Task: estimate the r²SCAN+D3(BJ)-ATM result for a silicon-on-phosphorus substitution (Si_P) in Sr3Ca3As4P2 [P-62m] (1/6 substitution) (remark: doubtful).
Answer: net μ_spin per cell 0.500 μ_B and maximum spin magnetic moment on a single atom 0.100 μ_B

Task: estimate the HSE06+D3 result for Ca6SO2Cl6 [P-31m].
Answer: mass per unit volume 2.477 g/cm^3, mean NN distance 2.604 Å, a-axis lattice constant 6.634 Å, c-axis lattice parameter 9.096 Å, average nearest-neighbor distance around S (CN = 6) 2.758 Å and average nearest-neighbor distance around O (CN = 6) 2.571 Å

Q: What does DFT (PBEsol) give for the (10-11) surface of Ta6NbCo6 [R-3m] (12.6 Å film)?
A: The work function is 4.35 eV.

Q: What does TM give for PtGe2 [Fm-3m]?
A: The electronic DOS in a window of about ±0.2 eV centered on the Fermi energy is 0.430 states/eV per atom and the Fermi velocity averaged over the Fermi surface is 7.305 10⁵ m/s.

Task: estimate the DFT (PBEsol) result for MnAl2O4 spinel [Fd-3m] (remark: not the ground state).
Answer: atomic volume 9.8 A^3/atom

Task: estimate the DFT (PBEsol) result for K2PdS2 [Pbam].
Answer: electron band mass 0.75 mₑ

Task: estimate the OFR2 result for a neutral Al-on-Ti antisite in Ti2Al5 [I4/mmm] (35-atom cell).
Answer: electronic DOS in a window of about ±0.4 eV centered on the Fermi energy 0.645 states/eV per atom

Q: What does optB88-vdW give for a neutral vacant copper site (Va_Cu) (site 3 of 4) in Mg3YCu8 [P1] (36-atom supercell)?
A: The electronic DOS in a window of about ±0.4 eV centered on the Fermi energy is 0.449 states/eV per atom.

Task: estimate the r²SCAN+D3(BJ) result for a silicon-on-oxygen substitution (Si_O) (site 3 of 3) in double perovskite MgLa2TiO6 (1/24 substitution).
Answer: theoretical maximum gap around the Fermi energy 1.743 eV and theoretical energy separation between the highest filled and lowest empty states 1.063 eV

Q: What does SOGGA give for LiCu3Cl4 [I-42m]?
A: The hole effective mass (harmonic mean over directions) is 1.253 mₑ and the median of the optical transition energies is 7.849 eV.

Task: estimate the DFT (PBEsol) result for C substituting for O (site 2 of 4) in CaGa4O7 [C2/c] (7.14% C) (remark: doubtful: two programs disagree under PBEsol).
Answer: maximum spin magnetic moment on a single atom 1.048 μ_B

Task: estimate the DFT-LDA result for a palladium-on-nickel substitution (Pd_Ni) (next to 2 Au and 10 Ni) in Ni8Au [I4/mmm] (12.5% Pd substitution).
Answer: electronic DOS in a window of about ±0.4 eV centered on the Fermi energy 1.605 states/eV per atom, spin polarisation near the Fermi level -57.23 %, net μ_spin per cell 4.415 μ_B and maximum spin magnetic moment on a single atom 0.618 μ_B